compound	space group	functional	rms displacement at 298 K (Ag, a) [Å]	rms displacement at 298 K (Ag, b) [Å]	rms displacement at 298 K (Ag, c) [Å]	rms displacement at 298 K (Y, a) [Å]	rms displacement at 298 K (Y, b) [Å]	rms displacement at 298 K (Y, c) [Å]
YAgSe2	P212121	r2SCAN	0.219	0.136	0.143	0.098	0.108	0.100